crystal  symmetry  method  result
Ag3InO6  C2/m  r2SCAN meta-GGA  crystal density 6.81 g/cm³; energy relative to competing phases 94 meV/atom; cohesive energy (E_coh) 3.28 eV atom⁻¹
MgBe2Ti5CN6  R3m  r2SCAN meta-GGA  crystal density 4.66 g/cm³; cohesive energy (E_coh) 6.14 eV atom⁻¹; electronic DOS g(E_F) 0.289 per eV per atom
InSn3As  Imm2  r2SCAN+rVV10  net magnetic moment μ 0.00 μ_B/atom
HgIn2Se2  P-6m2  r2SCAN meta-GGA  crystal density 6.04 g/cm³; energy relative to competing phases 38 meV/atom; cohesive energy (E_coh) 2.57 eV atom⁻¹